rev-vdW-DF2 gives the band of the Si-O stretch of OH bonded to Si (mixed with the bend of OH bonded to Si; motion of the slab's own bonds; the lower in wavenumber of 2 such; 2 modes per cell) at the reacting site after the step La-O-H* + HfCl4 → La-O-HfCl3* + HCl (earlier: LaCp3 binds at O-H and loses Cp as CpH, then H2O replaces the grafted group's Cp with OH, releasing CpH (twice)) on OH-terminated α-cristobalite SiO2(101) with 4.9 single Si-OH groups per nm² (1.6 nm² cell) (remark: not checked against measurements; the product may have lower forms) an integrated IR absorption intensity per cell, polarised along the surface normal of 190 km/mol.
GGA-PBEsol predicts that the band of the antisymmetric Si-N stretch of N bonded to Hf and two Si (one mode per cell) at the reacting site before the step N-H* + N-HfCl3* → (N)2HfCl2* + HCl (earlier: HfCl4 binds at N-H and loses Cl as HCl) on NH2/NH-terminated β-Si3N4(0001) (6.0 NH2 nm⁻², 6.0 NH nm⁻²) (1.5 nm² cell) (remark: not checked against measurements; rough, from few k-points) has an IR band intensity per simulation cell (sum over both field directions parallel to the surface) of 700 km/mol.
rev-vdW-DF2 predicts that the band of the antisymmetric C-H stretch of CH3 bonded to three Ru (2 modes per cell) at the reacting site after the step InMe3 → InMe2* + Me* on clean Ru(0001) (1.0 nm² cell) (remark: not checked against measurements; the product may have lower forms) has an integrated IR absorption intensity per cell, polarised along the surface normal of 0.1 km/mol.
GGA-PBEsol predicts that the band of the wag of AsH2 bonded to Si (one mode per cell) at the reacting site after the step AsH3(g) → AsH2* + H* (at an adatom and the nearest rest atom (bare Si and bare Si)) on clean Si(111)-2×2 with adatoms (1.5 nm² cell) (remark: not checked against measurements; the product may have lower forms) has an integrated IR absorption intensity per cell, polarised along the surface normal of 8.0 km/mol.
r²SCAN+rVV10 predicts that the band of the umbrella of CH3 bonded to Al (2 modes per cell) at the reacting site after the step O-SiMe3* + AlMe3 → O-AlMe2* + SiMe4 (earlier: SiMe3(NMe2) binds at O-H and loses NMe2 as HNMe2) on hydroxyl-terminated α-Al2O3(0001) (15.3 μ-OH/nm²) (1.4 nm² cell) (remark: not checked against measurements; the product may have lower forms) has an integrated IR absorption intensity per cell, polarised along the surface normal of 36 km/mol.
rev-vdW-DF2 predicts that the band of the antisymmetric Si-C stretch of CH3 bonded to Si (mixed with the rock of CH3 bonded to Si; 2 modes per cell) at the reacting site after the step O-H* + SiMe3(NMe2) → O-SiMe3* + HNMe2 on hydroxylated m-HfO2(001) surface at a bridging OH coverage of 7.6 nm⁻² (1.1 nm² cell) (remark: not checked against measurements; the product may have lower forms) has an integrated IR absorption intensity per cell, polarised along the surface normal of 0.4 km/mol.
GGA-PBEsol gives the band of the O-H stretch of OH bonded to three Y (2 modes per cell) at the reacting site before the step O-H* + MoO2Cl2 → O-MoO2Cl* + HCl on hydroxylated bixbyite Y2O3(111), with 3.1 bridging OH per nm² (1.9 nm² cell) (remark: not checked against measurements; rough, from few k-points) an IR band intensity per simulation cell (sum over both field directions parallel to the surface) of 0.1 km/mol.
GGA-PBEsol gives the band of the skeletal bend at N bonded to two C, Hf and Ir (mixed with the skeletal bend at Hf bonded to three Ir and three N; the lower in wavenumber of 2 such; 2 modes per cell) at the reacting site after the step Hf(NMe2)4 → Hf(NMe2)3* + NMe2* on clean Ir(111) (1.0 nm² cell) (remark: not checked against measurements; the product may have lower forms) an integrated IR absorption intensity per cell, polarised along the surface normal of 1.9 km/mol.
r²SCAN+rVV10 gives the band of the antisymmetric C-H stretch of CH3 bonded to Si (the higher in wavenumber of 2 such; 3 modes per cell) at the reacting site after the step O-H* + O-SiMe2(NMe2)* → (O)2SiMe2* + HNMe2 (earlier: SiMe2(NMe2)2 binds at O-H and loses NMe2 as HNMe2) on a-InGaZnO4 with 6.9 surface OH sites per nm² (1.2 nm² cell) (remark: not checked against measurements; one small patch, and a learned potential made the glass; the product may have lower forms) an integrated IR absorption intensity per cell, polarised along the surface normal of 1.4 km/mol.
GGA-PBEsol predicts that the band of the symmetric Si-C stretch of CH3 bonded to Si (one mode per cell) at the reacting site after the step S-H* + SiMe3(NMe2) → S-SiMe3* + HNMe2 on zinc-blende ZnS(110), with one H2S for each top Zn, a third of them split into SH and H (1.2 nm² cell) (remark: not checked against measurements; the product may have lower forms) has an integrated IR absorption intensity per cell, polarised along the surface normal of 6.4 km/mol.
GGA-PBEsol gives the band of the antisymmetric deformation of SiH3 bonded to Si (4 modes per cell) at the reacting site after the step Si2H6(g) → SiH3* + SiH3* (at the two atoms of one dimer (bare Si and bare Si)) on Si0.75Ge0.25(001) slab with 2×1 reconstruction and H passivation of the remaining surface sites (2.4 nm² cell) (remark: not checked against measurements; the product may have lower forms) an integrated IR absorption intensity per cell, polarised along the surface normal of 3.1 km/mol.
r²SCAN+rVV10 predicts that the band of the antisymmetric Mo-C stretch of C bonded to Co, three Mo and O (mixed with the Co-C stretch of C bonded to Co, three Mo and O; the lower in wavenumber of 2 such; one mode per cell) at the reacting site after the step CoCp(CO)2 → Co(C5H5)(CO)* + CO* on bare Mo(110) (1.1 nm² cell) (remark: not checked against measurements; the product may have lower forms) has an integrated IR absorption intensity per cell, polarised along the surface normal of 0.1 km/mol.